Computed values

HSE06 hybrid DFT run on Ta2SnO6 [C2/c], -1.5% biaxial strain in the (010) plane finished: electron effective mass = 1.55 electron masses
DFT (PBEsol) run on SiGe₂N₄ [P2₁/m] finished: electron effective mass = 0.34 electron masses
r2SCAN meta-GGA run on YTlSeTe [P6̄m2] (remark: doubtful) finished: electron effective mass = 0.42 electron masses
r²SCAN+rVV10 run on C₆H₇FO₃ [P1], under 4 GPa finished: electron effective mass = 1.87 electron masses
r2SCAN meta-GGA run on Li₅AgS₄ [C2/m] finished: electron effective mass = 0.52 electron masses
optB88-vdW run on montroydite (HgO) [Pnma], uniaxially strained by -2.4% along [010] finished: electron effective mass = 1.33 electron masses
optB88-vdW run on C₂₆H₁₂Se₈ [P1̄] finished: electron effective mass = 3.82 electron masses
SCAN run on Sc₂AlNbO₇ [C2/m], ordered C2/m structure with 100% unlike-atom pairs finished: electron effective mass = 1.95 electron masses
DFT-LDA run on Te [R3̄], under 1.5 GPa (remark: doubtful: the gap is so narrow that the bands may be inverted) finished: electron effective mass = 0.11 electron masses; vs expt.: Te (P3121) at ambient pressure: electron mass = 0.08 m_e
DFT-LDA run on C₁₂H₈N₂O₄ [P1̄], under 4 GPa (remark: doubtful) finished: electron effective mass = 0.85 electron masses
DFT-LDA run on Pb₃Sb₂O₈ [C2/m], biaxially strained by -1.5% in the (001) plane finished: electron effective mass = 0.38 electron masses
HSE06 hybrid DFT run on K2SnAs2 [Ibam] finished: electron effective mass = 0.18 electron masses
PBEsol+D3(BJ) run on NaCdI₃ [R3̄], biaxially strained by -2% in the (0001) plane finished: electron effective mass = 0.26 electron masses
mBJ run on PbGeSi4N8 [I-4], +1.5% shear strain between [100] and [001] finished: electron effective mass = 0.46 electron masses
DFT (PBEsol) run on Sr₂HfS₄ [Pbam] finished: electron effective mass = 0.52 electron masses
DFT (PBEsol) run on Zn₄SnSiO₈ [P3m1] finished: electron effective mass = 0.26 electron masses